With DFT (r2SCAN), we obtain for Mo3V (Cmcm, No. 63) an electronic density of states near the Fermi level (within about 0.2 eV) of 0.519 states/eV per atom.

Calculations on C4Hf2VW (C2/m, No. 12) with DFT (PBEsol) yield an electronic density of states near the Fermi level (within about 0.2 eV) of 0.359 states/eV per atom.

Calculations on Cd4Bi2O (I4/mmm) (on the lattice of Ca4Bi2O) with DFT (PBEsol) yield an electronic density of states near the Fermi level (within about 0.2 eV) of 0.426 states/eV per atom.

Calculations on Si2W3Zr (Fmm2, No. 42) with DFT (PBEsol) yield an electronic density of states near the Fermi level (within about 0.2 eV) of 0.774 states/eV per atom.

With vdW-DF, we obtain for AsB3N2 (Fmm2, No. 42) an electronic density of states near the Fermi level (within about 0.2 eV) of 0.098 states/eV per atom.

With DFT (PBEsol), we obtain for Sc5Ga4 (C2/m) an electronic density of states near the Fermi level (within about 0.2 eV) of 0.746 states/eV per atom, a G_VRH of 36.09 GPa, a Young's modulus (Voigt–Reuss–Hill average) of 93.74 GPa, a Voigt-Reuss-Hill Poisson ratio ν_VRH of 0.299, a v_L (polycrystal) of 5.072 km/s and a polycrystalline shear wave velocity of 2.717 km/s.

Calculations on S2Se4WZr2 (P3m1, No. 156) with vdW-DF-cx yield an electronic density of states near the Fermi level (within about 0.2 eV) of 0.257 states/eV per atom.

Calculations on Au4Pd3Ti2 (C2/m, No. 12) (at the lattice parameters of Hf2Pd3Au4) with r²SCAN+SOC yield an electronic density of states near the Fermi level (within about 0.2 eV) of 0.455 states/eV per atom.

With DFT (r2SCAN), we obtain for IrPd5Si3 (I-4m2, No. 119) an electronic density of states near the Fermi level (within about 0.2 eV) of 0.315 states/eV per atom, a G_VRH of 59.79 GPa, a Young's modulus (Voigt–Reuss–Hill average) of 162.3 GPa, a C11 of 275.3 GPa, a C12 of 165.7 GPa and a C13 of 129.9 GPa.

With DFT (PBEsol), we obtain for Au2Nb (P6/mmm, No. 191) (+1% isotropic strain within the (0001) plane) an electronic density of states near the Fermi level (within about 0.2 eV) of 0.326 states/eV per atom, a strain energy E_s of 4.511 meV atom⁻¹ and a half-trace of the in-plane stress tensor (compression negative) of 4.401 GPa.

With vdW-DF3-opt2, we obtain for Ag4Au (I4/mmm, No. 139) an electronic density of states near the Fermi level (within about 0.2 eV) of 0.243 states/eV per atom.

With DFT (r2SCAN), we obtain for ZnGeSb (P-3m1) an electronic density of states near the Fermi level (within about 0.2 eV) of 0.172 states/eV per atom.